First-principles data

r²SCAN + Landauer transport gives a contact between two (110) faces of WSi2 in the C11b structure separated by 7.1 oxygen atoms per square nanometre (listed from the bottom up, close-packed rows parallel) (remark: this method missed its lab check on sharp joins of pure metals; an idealized interface; sensitive to the cell, as the crystal has few channels; a lower structure may exist) a specific resistance of 12.0 fΩ m², a mean electron reflection probability of 61.3 % and a Landauer conductance per area of 0.05099 ×10¹⁵ S/m².
LAK + Landauer transport gives Cu impurity at the hcp Ru (11-21)[1-100] symmetric tilt GB (substituting for Ru, 2.39 solute atoms per nm²) (remark: the same calculation in r2SCAN missed its lab check on pure metals' clean boundaries; may not be converged) a specific resistance added to the clean boundary's of 0.088 fΩ m², a specific resistance of 0.486 fΩ m², a mean electron reflection probability of 43.3 % and a Landauer conductance per area of 0.8911 ×10¹⁵ S/m².